{"compound": "indium gallium zinc oxide InGaZnO4", "space_group": "P2/m", "system": "vacancy on the O sublattice neighboring N incorporated on the O sublattice (VO–NO), in the cation-ordered cell, at one O site with 2 Ga and 2 Zn nearest neighbours (average bond 2.03 Å) and another O site with 3 In and 1 Zn nearest neighbours (average bond 2.12 Å), spin moment 1 μB for charge +2 and 0 μB for charge +1, with the charge-+1 state metastable", "method": "HISS", "remark": "the pair isn't bound at some charges", "ΔQ in the one-dimensional configuration coordinate diagram (+2/+1) [amu^½ Å]": 4.12, "largest shift in atomic position between the relaxed +2 and +1 charge states [Å]": 0.28}
{"compound": "Ca-doped polar orthorhombic ZrO2 (Pca2₁) with Ca on 3.12% of cation sites and charge-compensating vacancies on 1.56% of O sites", "system": "(001) film, biaxial strain ε = +3%, one quasi-random cation arrangement in a Zr31CaO63 cell", "method": "r2SCAN+rVV10", "mean Z* of Ca [e]": 2.54, "mean Z* of Zr [e]": 5.34, "mean Z* of O [e]": -2.67}
{"compound": "Bi2Cu2O4Se2Y", "space_group": "I4/mmm", "system": "r²SCAN geometry", "method": "LAK + Boltzmann transport with a constant mean free path", "remark": "the same calculation in r2SCAN missed its lab check; so anisotropic that a polycrystal's value can lie far from the mean; numerically unsure, as it hardly conducts in one direction", "295 K ordinary Hall coeff. (low field, B along a, − for electrons, + for holes) [×10⁻¹⁰ m³/C]": -2.73, "ordinary Hall resistivity per unit field ρ_H/B at 295 K for weak B along c (negative for electron-like conduction) [×10⁻¹⁰ m³/C]": 10.4, "orientationally averaged weak-field ordinary Hall coefficient at 295 K [×10⁻¹⁰ m³/C]": 1.64}
{"compound": "α-GaN", "system": "vacancy on the Ga sublattice neighboring F incorporated on the N sublattice (VGa–FN), charge +1, spin 1, about Cs symmetry, nucleus: Ga with 4 N at 1.92 to 1.95 Å, 1.92 Å from the atom with the most spin, mean of 2 alike", "method": "PBEsol on HSE06 geometries", "remark": "the ground state is unsure; the isotropic part lacks core polarization", "isotropic hf interaction constant a of ⁶⁹Ga [MHz]": -42.1, "anisotropic part (A∥ − a_iso)/2 of the ⁶⁹Ga hyperfine interaction [MHz]": -0.94}
{"compound": "fluorine incorporated in place of oxygen in an amorphous In-Zn-O network (In-to-Zn ratio of 1 to 1)", "system": "O site with Zn–O = 1.93 Å and In–O = 2.11, 2.13, 2.62 Å before defect formation", "method": "HSE06 (relaxed in HSE06)", "remark": "a learned potential made the glass; not checked against measurements; one site in one model", "reaction energy for filling the oxygen vacancy with ½F2 (charge state 0 → +1, Fermi level at the CBM, negative if favorable) [eV]": -4.26, "reaction energy for filling the oxygen vacancy with ½F2 (charge state +2 → +1, Fermi level at the CBM, negative if favorable) [eV]": -4.26}
{"compound": "bare Pt(111)", "system": "one impact of a neutral 14.3 eV Xe atom, incident at 45° from the normal, on a line that passes 1.08 Å from Pt at the top and 1.87 Å from Pt at the top, slab at 0 K, depths below the host's highest atom, negative above it", "method": "r2SCAN molecular dynamics", "remark": "one trajectory, not a mean", "projectile depth in the 90.7 fs snapshot [Å]": -1.60, "projectile depth in the 94.8 fs snapshot [Å]": -1.56, "projectile depth in the 133.6 fs snapshot [Å]": -1.94, "projectile depth in the 173.5 fs snapshot [Å]": -2.67, "projectile depth in the 232.6 fs snapshot [Å]": -3.80, "projectile depth in the 272.2 fs snapshot [Å]": -4.56}
{"compound": "initially clean Al(111) after adsorption of 7.3 H atoms per nm²", "system": "reaction 1/2 H2(g) → H(surface), surface unit cell of 0.83 nm²", "method": "rev-vdW-DF2//r2SCAN+rVV10", "remark": "r2SCAN+rVV10 missed its lab check; a rebuilt layer, which a real surface needn't reach", "mean reaction energy between zero coverage and this coverage [eV]": 0.08, "ΔE_r averaged over the coverage interval starting at 4.8 nm⁻² and ending at this coverage [eV]": -0.05}
{"compound": "diamond cubic Si", "space_group": "Fd-3m", "system": "Zr in an interstitial position (Zr(i)), μ_tot(q = +2) = 2 μB, μ_tot(q = +1) = 3 μB", "method": "HSE06 hybrid DFT", "remark": "the spin is unsure; such values missed their lab check", "spectral width of the emission at T = 0 K (e⁻ capture, initial q = +2) [eV]": 0.10, "PL band width W(0 K) for hole capture by the +1 state [eV]": 0.11}
{"compound": "a 5-layer stack of MoS2 in AbA CaC AcA CaC AcA stacking", "system": "sites lettered from the bottom, anions in capitals", "method": "optB86b-vdW", "remark": "not checked against measurements", "in-plane lattice constant held at the single-layer value [Å]": 3.161, "layer-layer binding energy per vdW interface [meV Å⁻²]": 25.31, "electrostatic potential difference (vacuum above minus vacuum below) [mV]": 58.1, "out-of-plane polarization P_2D (positive upward) [pC/m]": 0.514}
{"compound": "single gas-phase pair of neutral Ni and Kr atoms", "system": "state: lowest found, energy reference: free atoms", "method": "scalar-relativistic r2SCAN", "remark": "not checked against measurements", "interaction energy at a separation of 1.2 Å [eV]": 40.56, "interaction energy at a separation of 1.3 Å [eV]": 25.55, "interaction energy at a separation of 1.4 Å [eV]": 15.99, "interaction energy at a separation of 1.5 Å [eV]": 9.908, "interaction energy at a separation of 1.6 Å [eV]": 6.084, "interaction energy at a separation of 1.8 Å [eV]": 2.337}
{"compound": "Be-doped rocksalt Zn0.67Mg0.33O with 8.33% of the cation sites substituted", "system": "fully relaxed, single Zn28Mg16Be4O48 SQS", "method": "DFT (PBEsol)", "remark": "not checked against measurements", "lattice parameter a [Å]": 4.233}
{"compound": "pristine Cu(111) against hydroxylated m-ZrO2(-111) carrying 4.5 μ-OH per nm²", "system": "initial uptake of HfCl4 after the inhibitor trimethoxy(propyl)silane (100 Pa; a layer with a one-molecule gap in each cell wherever it stays), 10 Pa precursor partial pressure", "method": "transition-state theory on rev-vdW-DF2//r2SCAN+rVV10 (no better than guessing on published processes)", "remark": "this method missed its lab check on sticking probabilities; first steps on ideal surfaces, not a film's selectivity; the limits are for a further step that takes 1 s or no time; this approach missed its lab check on selectivity; uptake on ZrO2 is rough", "lower bound on log10 of the ratio of uptake rates, Cu(111) to ZrO2, at 150 °C": -8.8, "lower bound on log10 of the ratio of uptake rates, Cu(111) to ZrO2, at 250 °C": -10.2, "lower bound on log10 of the ratio of uptake rates, Cu(111) to ZrO2, at 350 °C": -11.1, "maximum log10 ratio of uptake rates, Cu(111) over ZrO2, at 150 °C (upper bound)": 0.0, "maximum log10 ratio of uptake rates, Cu(111) over ZrO2, at 250 °C (upper bound)": 0.0, "maximum log10 ratio of uptake rates, Cu(111) over ZrO2, at 350 °C (upper bound)": -0.1}
{"compound": "bilayer of MoSSe (Se-Mo-S from the bottom) on WSe2 with its upper layer shifted 7/12 of the cell's long diagonal from AbA AcA stacking", "system": "sites lettered from the bottom, anions in capitals, strained to a common lattice, AbA BaB is at 1/3", "method": "r2SCAN+rVV10", "remark": "not checked against measurements", "energy relative to AbA BaB stacking [meV per unit cell]": 26.05, "spacing of the atomic planes bounding the van der Waals gap [Å]": 3.424, "electrostatic potential difference (vacuum above minus vacuum below) [mV]": -753.3}
{"compound": "O-precovered Ru(0001) (θ = 0.25 ML, hcp hollows, 2×2 structure)", "system": "reaction RuO4 → RuO3* + O*, in-plane cell area 1.01 nm², pressure of the gas 10 Pa", "method": "transition-state theory on optB88-vdW//r2SCAN+rVV10", "remark": "r2SCAN+rVV10 missed its lab check on sticking probabilities; a lower, reacted state exists; its electronic state is in doubt", "Arrhenius E_a of the reaction from the adsorbed state at 250 °C [eV]": 0.31, "log10 of the rate constant from the adsorbed state in s⁻¹ at 250 °C": 10.0, "log10 k_r (reverse reaction, k_r in s⁻¹) at 250 °C": 11.7, "log10 of the one-way (forward) rate per site in s⁻¹ at 250 °C, with no reverse reaction": 4.3}
{"compound": "reaction Cu(iPr-amd)* → Cu* + iPr-amd* on Al-terminated θ-CuAl2(001) precovered with 21.9 Cu per nm²", "system": "1.83 nm² cell, iPr-amd: N,N'-diisopropylacetamidinate", "method": "harmonic transition-state theory on optB88-vdW//rev-vdW-DF2", "remark": "the same calculation in rev-vdW-DF2 missed its lab check on clean surfaces' barriers; the saddle has no imaginary mode on a rigid slab; the surface itself rearranges; counts from the reactant's rearranged layer; the layer is metastable; may be too fast, as any rise to the separated fragments isn't counted", "log₁₀ of the surface reaction probability per collision from the gas phase at 300 °C": 0.0}
{"compound": "Ga2O3 in the amorphous state", "system": "Ga atom (bonded to 4 O; 3.00 Å from the defect) at an O vacancy (charge +2; the missing O was bonded to 3 Ga; nearest metals Ga at 1.9 Å, Ga at 2.1 Å, Ga at 2.3 Å, Ga at 3.0 Å and Ga at 3.1 Å)", "method": "LAK on r2SCAN geometries", "remark": "such values missed their lab check; a learned potential made the glass; includes a lasting rearrangement of the glass", "⁷¹Ga NMR quadrupolar coupling parameter C_Q [MHz]": -20.1}